| compound | space group | method | result |
|---|---|---|---|
| Mg2HgAs2 | Ibca | r2SCAN+rVV10 | modulus of rigidity 24 GPa; Young's modulus 63 GPa |
| TlBiSe2 | No. 166 | HSE | calculated minimum direct energy gap 0.50 eV |